Calculated properties

A surface Ir atom (bonded to 9 Ir, and to O of the adsorbate; 1.2 Å below the adsorbate-free surface's top heavy atom; one of 2 alike) beside intact adsorbed SO2 on Ir(111) surface with a 1/4 ML (2×2) oxygen overlayer in fcc hollow sites (coverage 0.98 per nm²) was studied in r²SCAN on r²SCAN+rVV10 geometries (remark: a bond of the surface opens), where its Bader charge of Ir (ground state) equals 0.21 e, its Bader charge of Ir (with the core hole, counting its charge) equals 0.03 e and its range of the initial-state Ir 4f7/2 shifts over the like atoms (highest less lowest) equals 0.23 eV.